Computed values

Ca3Pt2Si4 (C2/m, No. 12) by r2SCAN => plasma frequency ω_p 4.08 eV, rms band velocity at the Fermi level 7.08 ×10⁵ m/s, ρλ 22.5 ×10⁻¹⁶ Ω m², lowest Drude plasma frequency 1.43 eV, largest principal value of ω_p 5.77 eV, ρλ product along the best axis 11.9 ×10⁻¹⁶ Ω m²